Simulation summary

Heusler Au2InMn, on the lattice of MgMnAu2 by WC → magnetic moment per atom 0.95 μB per atom
C10H2CuF12O4 (#2) by HSE06+D3(BJ) → magnetic moment per atom 0.03 μB per atom
Ag2Co7Ru3 (#156) by BEEF-vdW → magnetic moment per atom 0.86 μB per atom
BaBi4CaMn4 (#6) by r2SCAN (remark: not the ground state) → magnetic moment per atom 1.70 μB per atom
CoMgMnPt (#216) by HSE12 → magnetic moment per atom 1.47 μB per atom
NiO4V (#74), +2.4% biaxial strain in the (001) plane by GAM → magnetic moment per atom 0.25 μB per atom
thortveitite-type As2Mn2O7, spins alternating (001) planes by HSE06 → magnetic moment per atom 0.00 μB per atom
NpS2 (#129) by r2SCAN → magnetic moment per atom 1.26 μB per atom